Calculations on a surface Y atom (bonded to 5 O, and to F and O of the adsorbate; 1.6 Å below the adsorbate-free surface's top heavy atom) beside the adsorbed product of the step OH* + CF3COOH → O2CCF3* + H2O on hydroxylated (111) surface of bixbyite-type Y2O3 with a bridging OH coverage of 3.1 nm⁻² (coverage 0.52 × 10¹⁴ cm⁻²) with PBEsol ΔSCF on r²SCAN+rVV10 geometries (remark: its lab check passed, but had no case like this; the product may have lower forms; less sure for a transition metal in a compound) yield a core-level Y 3d5/2 binding-energy shift (relative to the substrate's own line) of 0.24 eV.